DFT results

C15 YIr2 [Fd-3m] by PBEsol + SOC → TCR at 300 K 0.35 % per K, resistivity ρ at T = 77 K 29 μΩ-cm, electrical resistivity ρ at 300 K of a 8 nm wire oriented along the most favourable of the three axes 210 μΩ-cm, electronic mean free path λ at T = 300 K weighted by contribution to the current 3.2 nm, Drude lifetime τD at T = 300 K 8.0 fs, κe (Wiedemann–Franz, 300 K) 4.8 W/(m·K)
C49 hafnium disilicide [Cmcm] by r2SCAN → TCR at 300 K 0.40 % per K, resistivity ρ at T = 77 K 1.8 μΩ-cm, electrical resistivity ρ at 300 K of a 8 nm wire oriented along the most favourable of the three axes 30 μΩ-cm, electronic mean free path λ at T = 300 K weighted by contribution to the current 14 nm, Drude lifetime τD at T = 300 K 19 fs, κe (Wiedemann–Franz, 300 K) 44 W/(m·K)
Ru5Si3 [Pbam] by r2SCAN → TCR at 300 K 0.37 % per K, resistivity ρ at T = 77 K 12 μΩ-cm, electrical resistivity ρ at 300 K of a 8 nm wire oriented along the most favourable of the three axes 55 μΩ-cm, electronic mean free path λ at T = 300 K weighted by contribution to the current 2.3 nm, Drude lifetime τD at T = 300 K 6.8 fs, κe (Wiedemann–Franz, 300 K) 9.7 W/(m·K)
CuRh2Se4 [Fd-3m] by r2SCAN → TCR at 300 K 0.36 % per K, resistivity ρ at T = 77 K 38 μΩ-cm, electrical resistivity ρ at 300 K of a 8 nm wire oriented along the most favourable of the three axes 240 μΩ-cm, electronic mean free path λ at T = 300 K weighted by contribution to the current 1.5 nm, Drude lifetime τD at T = 300 K 5.9 fs, κe (Wiedemann–Franz, 300 K) 3.4 W/(m·K)
Mg [Im-3m] by r2SCAN → TCR at 300 K 0.35 % per K, resistivity ρ at T = 77 K 1.3 μΩ-cm, electrical resistivity ρ at 300 K of a 8 nm wire oriented along the most favourable of the three axes 17 μΩ-cm, electronic mean free path λ at T = 300 K weighted by contribution to the current 16 nm, Drude lifetime τD at T = 300 K 11 fs, κe (Wiedemann–Franz, 300 K) 110 W/(m·K)
La2Pd2In [P4/mbm] by r2SCAN → TCR at 300 K 0.34 % per K, resistivity ρ at T = 77 K 13 μΩ-cm, electrical resistivity ρ at 300 K of a 8 nm wire oriented along the most favourable of the three axes 69 μΩ-cm, electronic mean free path λ at T = 300 K weighted by contribution to the current 3.7 nm, Drude lifetime τD at T = 300 K 7.0 fs, κe (Wiedemann–Franz, 300 K) 13 W/(m·K)
Rb2Au3 [Immm] by r2SCAN → TCR at 300 K 0.34 % per K, resistivity ρ at T = 77 K 4.3 μΩ-cm, electrical resistivity ρ at 300 K of a 8 nm wire oriented along the most favourable of the three axes 21 μΩ-cm, electronic mean free path λ at T = 300 K weighted by contribution to the current 16 nm, Drude lifetime τD at T = 300 K 17 fs, κe (Wiedemann–Franz, 300 K) 40 W/(m·K)
Pt7Cu [Fm-3m] by r2SCAN → TCR at 300 K 0.35 % per K, resistivity ρ at T = 77 K 1.9 μΩ-cm, electrical resistivity ρ at 300 K of a 8 nm wire oriented along the most favourable of the three axes 17 μΩ-cm, electronic mean free path λ at T = 300 K weighted by contribution to the current 6.8 nm, Drude lifetime τD at T = 300 K 9.4 fs, κe (Wiedemann–Franz, 300 K) 76 W/(m·K)
YNiGa2 [Cmcm] by r2SCAN → TCR at 300 K 0.36 % per K, resistivity ρ at T = 77 K 3.9 μΩ-cm, electrical resistivity ρ at 300 K of a 8 nm wire oriented along the most favourable of the three axes 25 μΩ-cm, electronic mean free path λ at T = 300 K weighted by contribution to the current 8.3 nm, Drude lifetime τD at T = 300 K 13 fs, κe (Wiedemann–Franz, 300 K) 32 W/(m·K)
LaRhIr [Imma] by r2SCAN → TCR at 300 K 0.35 % per K, resistivity ρ at T = 77 K 7.5 μΩ-cm, electrical resistivity ρ at 300 K of a 8 nm wire oriented along the most favourable of the three axes 60 μΩ-cm, electronic mean free path λ at T = 300 K weighted by contribution to the current 6.5 nm, Drude lifetime τD at T = 300 K 13 fs, κe (Wiedemann–Franz, 300 K) 19 W/(m·K)
Cr3Si-type Mo3Os by r2SCAN → TCR at 300 K 0.35 % per K, resistivity ρ at T = 77 K 12 μΩ-cm, electrical resistivity ρ at 300 K of a 8 nm wire oriented along the most favourable of the three axes 72 μΩ-cm, electronic mean free path λ at T = 300 K weighted by contribution to the current 1.4 nm, Drude lifetime τD at T = 300 K 2.8 fs, κe (Wiedemann–Franz, 300 K) 11 W/(m·K)
ThNi2B2C [I4/mmm] by r2SCAN → TCR at 300 K 0.40 % per K, resistivity ρ at T = 77 K 3.7 μΩ-cm, electrical resistivity ρ at 300 K of a 8 nm wire oriented along the most favourable of the three axes 32 μΩ-cm, electronic mean free path λ at T = 300 K weighted by contribution to the current 3.7 nm, Drude lifetime τD at T = 300 K 6.5 fs, κe (Wiedemann–Franz, 300 K) 27 W/(m·K)
ordered W0.25Mo0.75 [R-3m] by r2SCAN → TCR at 300 K 0.38 % per K, resistivity ρ at T = 77 K 0.61 μΩ-cm, electrical resistivity ρ at 300 K of a 8 nm wire oriented along the most favourable of the three axes 11 μΩ-cm, electronic mean free path λ at T = 300 K weighted by contribution to the current 14 nm, Drude lifetime τD at T = 300 K 13 fs, κe (Wiedemann–Franz, 300 K) 130 W/(m·K)
CrSi2-type tantalum digermanide by r2SCAN → TCR at 300 K 0.36 % per K, resistivity ρ at T = 77 K 7.0 μΩ-cm, electrical resistivity ρ at 300 K of a 8 nm wire oriented along the most favourable of the three axes 56 μΩ-cm, electronic mean free path λ at T = 300 K weighted by contribution to the current 5.2 nm, Drude lifetime τD at T = 300 K 7.4 fs, κe (Wiedemann–Franz, 300 K) 17 W/(m·K)
SrPd5Ge2 [Immm] by r2SCAN → TCR at 300 K 0.35 % per K, resistivity ρ at T = 77 K 4.4 μΩ-cm, electrical resistivity ρ at 300 K of a 8 nm wire oriented along the most favourable of the three axes 20 μΩ-cm, electronic mean free path λ at T = 300 K weighted by contribution to the current 8.1 nm, Drude lifetime τD at T = 300 K 13 fs, κe (Wiedemann–Franz, 300 K) 32 W/(m·K)
BaIr2In9 [P6/mmm] by PBEsol + SOC → TCR at 300 K 0.34 % per K, resistivity ρ at T = 77 K 9.1 μΩ-cm, electrical resistivity ρ at 300 K of a 8 nm wire oriented along the most favourable of the three axes 66 μΩ-cm, electronic mean free path λ at T = 300 K weighted by contribution to the current 12 nm, Drude lifetime τD at T = 300 K 19 fs, κe (Wiedemann–Franz, 300 K) 18 W/(m·K)